Simulation summary

We ran PW91 on MgZn3O4 (Cc, No. 9) (remark: doubtful: it includes the strain energy of another functional's geometry) and found that its energy of formation is -1.78 eV per atom.

When a freestanding sheet of InOCl (biaxial in-plane strain ε = +1.2%) is calculated with optB88-vdW, the electron affinity is 5.60 eV.